Computed values

According to rev-vdW-DF2, the band of the Al-C stretch of CH3 bonded to Al (mixed with the rock of CH3 bonded to Al; one mode per cell) at the reacting site after the step AlMe2(OiPr) → AlMe(OiPr)* + Me* on uncovered (110) face of molybdenum (computational cell 1.1 nm² in area) (remark: such values missed their lab check in r2SCAN+rVV10; the product may have lower forms) has an ω_harm of 622 1/cm.
According to r2SCAN+rVV10, the band of the Hf-O stretch of OH bonded to two Hf (the higher in wavenumber of 2 such; 2 modes per cell) at the reacting site after the step O-HfCl3* + H2O → O-HfCl2(OH)* + HCl (earlier: HfCl4 binds at O-H and loses Cl as HCl) on amorphous HfO2 with a surface OH density of 6.7 nm⁻² (computational cell 1.2 nm² in area) (remark: such values missed their lab check in r2SCAN+rVV10; one small patch, and a learned potential made the glass; the product may have lower forms; less sure, as it couples to atoms that were held) has an intensity-weighted centroid of the harmonic frequencies of 517 1/cm and a harmonic frequency of the deuterated isotopologue (D replacing H) of 450 1/cm.